{"formula": "beryllium telluride", "sg": "#216", "case": "Be(1s) photoemission peak", "xc": "DFT-HSE06", "BE relative to the VBM [eV]": 112.16}